{"formula": "wurtzite gallium nitride", "case": "(Ca(Ga)–Beᵢ) defect complex, net charge +1, C1 with pseudo-Cs symmetry", "xc": "HSE06 at r2SCAN's lattice", "remark": "further local modes may be missing", "smallest bond length r(Be–N) at the defect centre [angstrom]": 1.589}